At the DFT (PBEsol) level, ordered Cs0.25Li0.75TaO3 [No. 204] shows an elastic constant C44 of 81.21 GPa, a Poisson's ratio (Hill average) of 0.164, a longitudinal speed of sound in a polycrystal of 5.889 km/s, a transverse speed of sound in a polycrystal of 3.733 km/s and an elastic Debye temperature of 541.1 K.
According to PET-OMat-S (machine-learned potential), AlFeO3 [No. 167] has an elastic constant C44 of 78.41 GPa, a Poisson's ratio (Hill average) of 0.236, a longitudinal speed of sound in a polycrystal of 8.252 km/s, a transverse speed of sound in a polycrystal of 4.851 km/s and an elastic Debye temperature of 730.6 K.
According to SG4, CaMgSb2 [No. 139] has an elastic constant C44 of 28.16 GPa, a Poisson's ratio (Hill average) of 0.207, a longitudinal speed of sound in a polycrystal of 4.129 km/s, a transverse speed of sound in a polycrystal of 2.510 km/s and an elastic Debye temperature of 277.1 K.
At the SevenNet-0 (machine-learned potential) level, Rh3Zn2In [P4/mmm] shows an elastic constant C44 of 72.25 GPa, a Poisson's ratio (Hill average) of 0.380, a longitudinal speed of sound in a polycrystal of 4.717 km/s, a transverse speed of sound in a polycrystal of 2.074 km/s and an elastic Debye temperature of 282.9 K.
According to PET-OMat-S (machine-learned potential), RuNiAl2 [P4/mmm] has an elastic constant C44 of 127.6 GPa, a Poisson's ratio (Hill average) of 0.248, a longitudinal speed of sound in a polycrystal of 6.852 km/s, a transverse speed of sound in a polycrystal of 3.967 km/s and an elastic Debye temperature of 560.7 K.
According to MACE-MPA-0 (machine-learned potential), Co5Ir [No. 123] has an elastic constant C44 of 149.5 GPa, a Poisson's ratio (Hill average) of 0.279, a longitudinal speed of sound in a polycrystal of 5.679 km/s, a transverse speed of sound in a polycrystal of 3.146 km/s and an elastic Debye temperature of 460.2 K.
According to MACE-MPA-0 (machine-learned potential), YRh2GeP [No. 107] has an elastic constant C44 of 50.33 GPa, a Poisson's ratio (Hill average) of 0.316, a longitudinal speed of sound in a polycrystal of 5.249 km/s, a transverse speed of sound in a polycrystal of 2.722 km/s and an elastic Debye temperature of 355.2 K.
At the DFT (PBEsol) level, V6AlSn [No. 200] shows an elastic constant C44 of 14.86 GPa, a largest spin moment on one atom of 0.146 μB, a Poisson's ratio (Hill average) of 0.435, a longitudinal speed of sound in a polycrystal of 5.539 km/s, a transverse speed of sound in a polycrystal of 1.883 km/s and an elastic Debye temperature of 264.1 K.